Computed values

At the rev-vdW-DF2 level, the SiH₂OCH₃/HfSi(210) adsorption system (Si-terminated surface, crystal axes chosen so that b < c < a) shows a r(O–Si) within the adsorbate of 1.74 Å and a longest Si-H bond length in the adsorbate of 1.58 Å.